Computed values

DFT (LDA) predicts that orthorhombic Sn2ZnO3 in Pmmn has a volume of 16.7 Å³/atom.